{"compound": "H-terminated Si(001)-(2×1) except at the reaction site", "system": "reaction AsH3(g) → AsH2* + H* (dissociative adsorption) at the two atoms of one dimer (bare Ge and bare Ge), 2.36 nm² supercell", "method": "ωB97M-V//r2SCAN+rVV10", "remark": "r2SCAN+rVV10 missed its lab check on barriers", "activation barrier from the adsorbed state [eV]": 0.89, "ΔE_TS with reactants at infinite separation as reference [eV]": 0.08, "E_a,rev [eV]": 2.21}
{"compound": "oxygen vacancy with 2 incorporated hydrogen atoms near the interface of amorphous HfO₂ on amorphous In₂O₃", "system": "0.0 Å deep in a-HfO₂, measured from interface 1", "method": "HSE06 hybrid DFT", "remark": "one site in one model; a lower structure may be missing; not checked against measurements", "energy released on binding 2 free H atoms at constant charge +2 [eV]": 5.38}
{"compound": "gas-phase reaction CuCl(CO) → CuCl + CO", "method": "ωB97M(2)//PBE0-D3(BJ)", "remark": "this method missed its lab check", "BDE_298 [kJ mol⁻¹]": 195.9}
{"compound": "CH₃CH(CH₃)OH_ads on molybdenum (110)", "method": "detailed balance with unit sticking on optB88-vdW//rev-vdW-DF2", "remark": "the same calculation in rev-vdW-DF2 missed its lab check on binding energies", "log10 k_des(200 °C) in s⁻¹": 5.9, "log10 k_des(300 °C) in s⁻¹": 7.8, "log10 k_des(400 °C) in s⁻¹": 9.1}
{"compound": "In-P bond breaking by H2O, with assistance from NH₃, in the water-solvated In(OH)₂(H₂O)-PH₂ cluster model of InP", "system": "microsolvated by 3 additional H2O, c(etchant) = 1 mol/L, bond hydrolysis", "method": "LC-ωPBE-D3(BJ)/SMD//B3LYP-D4", "remark": "this method missed its lab check; in ωB97M-V/SMD it lies below a neighboring minimum, so is no barrier from that side; includes the metal's uptake of water; the metal may hold too few waters", "ΔG‡(TS2) with respect to the separated reactants for In–P bond scission at 25 °C [kJ mol⁻¹]": 17.2}
{"compound": "the fcc Rh(111) / Mo-terminated A15 Mo3Al(001) junction", "system": "listed from the bottom up, matched at 15:4 surface cells, strained by up to 2.1%, each crystal's close-packed rows turned from the last one's by 14°", "method": "r2SCAN meta-GGA", "remark": "an idealized interface", "interlayer distance, lower Rh to upper Mo₃Al [Å]": 0.14, "shortest cross-interface Rh-Al distance, bottom Rh to top Mo₃Al [Å]": 2.36, "shortest cross-interface Rh-Mo distance, bottom Rh to top Mo₃Al [Å]": 2.48}
{"compound": "isolated neutral Pd–Ir diatomic system", "system": "lowest potential curve found, separated-atom asymptote set to zero", "method": "scalar-relativistic LDA", "remark": "not checked against measurements", "potential energy of interaction with the atoms 0.4 Å apart [eV]": 7912.3, "potential energy of interaction with the atoms 0.45 Å apart [eV]": 5477.1, "potential energy of interaction with the atoms 0.5 Å apart [eV]": 3890.7, "potential energy of interaction with the atoms 0.6 Å apart [eV]": 2115.8, "potential energy of interaction with the atoms 0.7 Å apart [eV]": 1210.3, "potential energy of interaction with the atoms 0.8 Å apart [eV]": 701.8}
{"compound": "magnesium on gallium's site with extra hydrogen near the interface of amorphous SiO₂ on amorphous InGaZnO₄, model 2", "system": "3.9 Å deep in a-InGaZnO₄, measured from interface 1", "method": "HSE06 hybrid DFT", "remark": "one site in one model", "net spin moment, q = +1 [μ_B]": 1, "largest atomic Hirshfeld spin population, on O, charge state +1 [μ_B]": 0.76}
{"compound": "dehydrated amorphous SiO₂ with 1.4 free OH groups per nm² and strained, exposed Si atoms", "system": "(cyclopentadienyl)tris(dimethylamido)hafnium adsorbed, 1.45 nm² surface unit cell, gas-phase pressure of 10 Pa", "method": "transition-state theory on r2SCAN+rVV10", "remark": "not checked against measurements; one patch of a glass that a learned potential made; the adsorbed molecule has a nearly broken bond; the slab has a lower form", "log₁₀ of the equilibrium fractional surface coverage of the undissociated molecule at 250 °C, reactions excluded": 0.0}
{"compound": "OH-terminated amorphous Ta₂O₅ (4.7 OH nm⁻²)", "system": "reaction O-H* + HfCl4 → O-HfCl3* + HCl at a full inhibitor layer of (dimethylamino)trimethylsilane (bound by SiMe3(NMe2) + H* → SiC3H9* + C2H7N; 3.9 per nm²), surface cell area 1.27 nm²", "method": "r2SCAN+rVV10", "remark": "an unconfirmed saddle; one patch of a glass that a learned potential made; the slab has a lower form", "reacting H···Cl separation at the transition state [Å]": 1.39, "reacting Hf···O separation at the transition state [Å]": 2.25, "reacting O···H separation at the transition state [Å]": 1.45, "reacting Hf···Cl separation at the transition state [Å]": 2.72}
{"compound": "Ag in place of one Cu atom 3.7 Å below the Cu(110) surface", "method": "rev-vdW-DF2", "vertical offset of Ag above the highest atoms of the clean substrate [Å]": -3.68, "Δr(Ag) relative to the lattice site [Å]": 0.06, "nearest Ag–Cu separation [Å]": 2.59, "q_Bader(Ag) [e]": -0.18, "largest shift in a host atom's position [Å]": 0.13}
{"compound": "reaction 3 Rh(acac)3(g) + 4 SiH3CH3(g) → Rh3Si4(s) + 9 CH3CCH(g) + 35/4 CH2CO(g) + 9/2 CO(g) + 12 H2(g) + 19/4 H2O(g)", "system": "acac: acetylacetonate", "method": "rev-vdW-DF2", "remark": "this method missed its lab check, putting depositions too far uphill", "ΔE_elec of reaction [eV]": 32.91, "ΔG_rxn (200 °C, each gas at 1 bar) [eV]": 5.67, "ΔG_rxn (300 °C, each gas at 1 bar) [eV]": 0.76, "ΔG_rxn (400 °C, each gas at 1 bar) [eV]": -4.14}
{"compound": "the reaction Rh(acac)3* → Rh(acac)2* + acac* on Rh(111) precovered with 10.2 Si per nm²", "system": "1.57 nm² cell, acac: acetylacetonate", "method": "harmonic transition-state theory on optB88-vdW//rev-vdW-DF2", "remark": "the same calculation in rev-vdW-DF2 missed its lab check on clean surfaces' barriers; the saddle is mainly another motion than the bond's breaking; may be too fast, as any rise to the separated fragments isn't counted", "log10(k_f/s⁻¹) at 200 °C": 9.2, "log10(k_f/s⁻¹) at 300 °C": 9.9, "log10(k_f/s⁻¹) at 400 °C": 10.4, "log10 of the reaction probability per incident gas molecule at 300 °C": 0.0}
{"compound": "aqueous conversion of [Ge(OH)5]⁻ (trigonal bipyramidal, singlet) to [GeO(OH)3]⁻ (tetrahedral, singlet)", "system": "any H2O consumed or released counted as liquid water", "method": "LC-ωPBE-D3(BJ)/SMD//B3LYP-D4 with no outer waters", "remark": "not checked against measurements", "standard Gibbs energy difference (products − reactants) at 25 °C [kJ mol⁻¹]": 8.3}
{"compound": "rock-salt BeO", "system": "stress-free, space group Fm-3m", "method": "r2SCAN+rVV10", "remark": "not checked against measurements; the rock-salt cell is probably only metastable; the structure is a saddle, not a minimum", "average bond length at the Be sites [Å]": 1.810, "shortest Be bond length [Å]": 1.810, "effective number of nearest neighbors around Be": 6, "largest Be displacement magnitude u_max from ideal positions [Å]": 0.00, "largest O displacement magnitude u_max from ideal positions [Å]": 0.00}
{"compound": "fluorinated β-Ga2O3(010), with 2.9 terminal F and 8.7 bridging F per nm²", "system": "etch step *GaF3 + HF(g) → *GaF3-F + H (on 1 O) (HF splitting its H-F bond), 1.37 nm² cell", "method": "transition-state theory on r2SCAN+rVV10", "remark": "not checked against measurements; the surface is metastable, as it has a lower form", "log10 of the reaction rate per free site in s⁻¹ from the gas phase at 1 Torr and 600 °C": 4.2, "log10 k (k in s⁻¹, reaction from the adsorbed state, 25 °C)": -4.4, "log10 k (k in s⁻¹, reaction from the adsorbed state, 250 °C)": 3.1, "log10 k (k in s⁻¹, reaction from the adsorbed state, 600 °C)": 7.2}
{"compound": "the aqueous conversion of [Zr(HPO4)(OH)3(H2O)2]⁻ (octahedral, singlet, ligand bound by 1 phosphoryl O, protonated at phosphoryl O) to [Zr(H2PO4)(OH)4(H2O)]⁻ (octahedral, singlet, ligand bound by 1 phosphoryl O, protonated at phosphoryl O ×2)", "system": "balanced by liquid water; ligand, in any protonation state: phosphate", "method": "ωB97M-V/SMD//B3LYP-D4 with 12 explicit outer waters and a learned potential's vibrations", "remark": "not checked against measurements; unsure by about 10 kJ/mol", "standard Gibbs energy difference (products − reactants) at 25 °C [kJ mol⁻¹]": 22.0}
{"compound": "Al (aluminum)", "space_group": "#225", "system": "migration of the F interstitial, HF and H₂ partial pressures of 1 bar each, dilute-solution approximation, compound formation neglected", "method": "PBEsol + harmonic transition-state theory on rescaled r2SCAN geometries and vibrations", "remark": "not checked against measurements", "log10 permeability in atoms/(m·s) at 100 °C": 2.7, "log10 permeability in atoms/(m·s) at 400 °C": 9.6, "log10 permeability in atoms/(m·s) at 800 °C": 12.9}
{"compound": "reaction Al(Me-amd)(C2H5)2* → Al(Me-amd)(C2H5)* + C2H5* on Al-terminated RuAl(100)", "system": "Me-amd: N,N'-dimethylacetamidinate", "method": "optB88-vdW//rev-vdW-DF2", "remark": "the same calculation in rev-vdW-DF2 missed its lab check", "activation energy (E_a) relative to the adsorbed reactant state [eV]": 0.58, "apparent activation energy relative to the gas-phase reactant [eV]": -1.38}
{"compound": "TiO₂ (rutile)", "system": "(101) layer strained to match IrO₂ in plane, space group P21/c, indexed on the ideal rutile cell", "method": "PBEsol on r2SCAN+rVV10 geometries", "remark": "this method missed its lab check", "optical relative permittivity parallel to a": 7.59, "high-frequency dielectric constant along b": 7.33, "high-frequency dielectric constant along c": 8.81}
{"compound": "amorphous In-Ga-Zn oxide (In:Ga:Zn = 1:2:1)", "system": "Ga atom (with a share of the trapped electrons; neighbours O at 1.87, 1.88 and 1.93 Å; nearest metal In at 2.56 Å; 4.06 Å from the defect) at interstitial H (charge -1; as a hydroxyl; nearest metals Zn at 2.3 Å, Ga at 2.4 Å, Zn at 2.9 Å, In at 2.9 Å and Ga at 3.0 Å)", "method": "r2SCAN meta-GGA", "remark": "such values missed their lab check; a learned potential made the glass; metals trap two of the electrons, and in HSE06 such forms are almost never as stable as charge +1; includes a lasting rearrangement of the glass", "nuclear quadrupole coupling constant C_Q of ⁷¹Ga [MHz]": -17.9, "quadrupole asymmetry parameter η": 0.89}
{"compound": "amorphous SiN:H containing 20 at.% hydrogen (modeled as Si₄₄N₆₂H₂₆)", "system": "one Xe atom, lowest-energy site in one cell, centered 2.13 Å from the nearest atom of the pristine glass, shortest contact Xe–H 2.40 Å", "method": "PBE0-D3(BJ) on r2SCAN+rVV10 geometries", "remark": "not checked against measurements; the glass is a bond-switching model", "incorporation energy E_inc (free-gas reference, negative means bound) [eV]": 1.03}
{"compound": "gas-phase reaction Cd(NMe2)2 → CdH(NMe2) + MeN=CH2", "method": "ωB97M-V//PBE0-D3(BJ)", "remark": "not checked against measurements", "heat of reaction at 298 K (ΔH, negative if exothermic) [kJ mol⁻¹]": 56.4, "Δ_rG (298 K, 1 bar) [kJ mol⁻¹]": 8, "Δ_rG (500 K, 1 bar) [kJ mol⁻¹]": -27, "Δ_rG (700 K, 1 bar) [kJ mol⁻¹]": -62}
{"compound": "the gas-phase dissociative electron attachment e⁻ + i-C3F7OCH3 → (CF3)2CFOCH2⁻ (rearranged) + H", "system": "parent molecule: heptafluoroisopropyl methyl ether", "method": "ωB97M-V//ωB97X-D3(BJ)", "remark": "not checked against measurements", "thermodynamic energy threshold E_thr at 0 K [eV]": 1.54}